DFT results

- ZrMo2O8 [Pmn21], +1% uniaxial strain along [010]: r²SCAN theoretical energy band gap 3.64 eV
- ordered KAgSe0.5Te0.5 [#187]: HSE06 theoretical energy band gap 0.77 eV
- Mg2LuNbO6 [#146]: GGA-PBEsol theoretical energy band gap 3.75 eV
- Ca3SnSe4 [P4/mmm], at 0.5 GPa: HISS theoretical energy band gap 0.76 eV